Compound & Symmetry & Functional & Remark & Formation energy [eV/atom] \\
\hline
Se2Te5Zn7 & C2/m, no. 12 & AM05 & doubtful: it includes the strain energy of another functional's geometry & -0.14 \\
TiZrSeTe3 & P3m1 & LDA & - & -0.80 \\